Calculated properties

Task: estimate the DFT (r2SCAN) result for NbV2C (Cmmm).
Answer: ρ_calc 6.75 g cm⁻³, decomposition energy (negative if stable) 63 meV/atom, E_coh per atom 6.23 eV atom⁻¹ and electronic density of states at the Fermi level N(EF) 0.54 per eV per atom

Task: estimate the DFT (r2SCAN) result for Y3PtAg2 (P-3m1).
Answer: ρ_calc 8.25 g cm⁻³, decomposition energy (negative if stable) 14 meV/atom, E_coh per atom 4.63 eV atom⁻¹ and electronic density of states at the Fermi level N(EF) 0.50 per eV per atom

Q: What does DFT (r2SCAN) give for YRhSn (P-62m)?
A: The ρ_calc is 8.21 g cm⁻³, the decomposition energy (negative if stable) is -52 meV/atom, the E_coh per atom is 5.23 eV atom⁻¹ and the electronic density of states at the Fermi level N(EF) is 0.59 per eV per atom.

Task: estimate the r2SCAN+rVV10 result for Bi16Se3 (R-3m).
Answer: ρ_calc 9.29 g cm⁻³, decomposition energy (negative if stable) 8 meV/atom, E_coh per atom 2.68 eV atom⁻¹ and electronic density of states at the Fermi level N(EF) 0.11 per eV per atom

Q: What does DFT (PBEsol) give for HfCrSi (Pnma)?
A: The ρ_calc is 9.71 g cm⁻³, the decomposition energy (negative if stable) is 24 meV/atom and the electronic density of states at the Fermi level N(EF) is 0.59 per eV per atom.

Q: What does DFT (r2SCAN) give for Ca3Hf2O7 (Cmc21)?
A: The ρ_calc is 6.13 g cm⁻³, the decomposition energy (negative if stable) is 20 meV/atom and the E_coh per atom is 6.80 eV atom⁻¹.

Task: estimate the r2SCAN+rVV10 result for Ba2GeP2 (P21/c).
Answer: ρ_calc 4.62 g cm⁻³, decomposition energy (negative if stable) -32 meV/atom and E_coh per atom 4.19 eV atom⁻¹

Task: estimate the r2SCAN+D4 result for Hf3Te2 (I4/mmm).
Answer: ρ_calc 10.43 g cm⁻³, decomposition energy (negative if stable) -35 meV/atom and electronic density of states at the Fermi level N(EF) 0.37 per eV per atom